DFT results

Be incorporated on the C sublattice in 4H-carborundum [P63mc, No. 186] (quasi-cubic (k) C site, total magnetic moment 0 μB for q = +2 and 1 μB for q = +1, metastable configuration for q = +1) was studied in DD-r²SCAN (remark: it has rearranged away from the named sites; one charge is never the lowest (negative U); from an extrapolated curve; such barriers missed their lab check, and real ones can be far lower), where its classical thermal barrier for electron capture from the 1D configuration-coordinate model, starting charge state +2 equals 1.63 eV.